r²SCAN run on KNaSb2O4 (space group C2) finished: splitting of the top two valence bands = 0.92 eV
r²SCAN run on GaGeF5 (space group Immm) finished: splitting of the top two valence bands = 2.29 eV
r²SCAN run on LaAg2InF8 (space group P2/m) finished: splitting of the top two valence bands = 0.06 eV
r²SCAN+rVV10 run on Ra3SeS2 (space group P-3m1) finished: splitting of the top two valence bands = 0.00 eV
r²SCAN run on LiPbBiF8 (space group I-4) finished: splitting of the top two valence bands = 1.11 eV
r²SCAN run on Rb2(PF6)Cl (space group C2/m) finished: splitting of the top two valence bands = 0.09 eV
r²SCAN+rVV10 run on C13H15BrO3 (space group P21) finished: splitting of the top two valence bands = 0.00 eV
r²SCAN run on LiMgRhF6 (space group P42nm) finished: splitting of the top two valence bands = 0.00 eV
r²SCAN+rVV10 run on Fr2PdAs2 (space group Cmcm) finished: splitting of the top two valence bands = 0.00 eV
r²SCAN+rVV10 run on Cs2Rb2HgSb2 (space group R-3m) finished: splitting of the top two valence bands = 0.10 eV
r²SCAN+rVV10 run on Rb3HoTm2S6 (space group C2/m) finished: splitting of the top two valence bands = 0.00 eV
r²SCAN run on CuRhO2 (space group P63/mmc) finished: splitting of the top two valence bands = 0.00 eV
r²SCAN run on KNdPdO3 (space group C2/m) finished: splitting of the top two valence bands = 0.00 eV
r²SCAN run on K4HfO4 (space group P-1) finished: splitting of the top two valence bands = 0.01 eV
r²SCAN+rVV10 run on Rb2HgO (space group Cm) finished: splitting of the top two valence bands = 0.62 eV
r²SCAN run on Ca3SiAs4 (space group Pnma) finished: splitting of the top two valence bands = 0.00 eV
r²SCAN+rVV10 run on MgInGaSe4 (space group I-4) finished: splitting of the top two valence bands = 0.00 eV
r²SCAN run on BaIn2Si3O10 (space group P21/m) finished: splitting of the top two valence bands = 0.00 eV
r²SCAN run on Na5CaTaP4 (space group Cc) finished: splitting of the top two valence bands = 0.00 eV
r²SCAN run on LaSiF7 (space group P21/m) finished: splitting of the top two valence bands = 0.00 eV
r²SCAN+rVV10 run on Cs6CdS4 (space group P63mc) finished: splitting of the top two valence bands = 0.00 eV
r²SCAN run on Hf2N2Se (space group P63/mmc) finished: splitting of the top two valence bands = 0.14 eV
r²SCAN+rVV10 run on Ra2PoSe2 (space group I4/mmm) finished: splitting of the top two valence bands = 0.56 eV
r²SCAN run on RbCd2F5 (space group Immm) finished: splitting of the top two valence bands = 0.14 eV
r²SCAN+rVV10 run on Ag8SnTe6 (space group Pmn21) finished: splitting of the top two valence bands = 0.03 eV
r²SCAN run on RbLuF4 (space group Cmcm) finished: splitting of the top two valence bands = 0.00 eV
r²SCAN+rVV10 run on LaGaSe2 (space group Pmc21) finished: splitting of the top two valence bands = 1.83 eV
r²SCAN run on K2PbP4O12 (space group I-4) finished: splitting of the top two valence bands = 0.87 eV
r²SCAN+rVV10 run on Na2LiI2Br (space group Cmc21) finished: splitting of the top two valence bands = 0.00 eV
r²SCAN run on NaSmP4O12 (space group P21/c) finished: splitting of the top two valence bands = 0.00 eV
r²SCAN+rVV10 run on C10H4O2S4 (space group P-1) finished: splitting of the top two valence bands = 0.32 eV
r²SCAN+rVV10 run on RbLiSnCl4 (space group P21/m) finished: splitting of the top two valence bands = 0.00 eV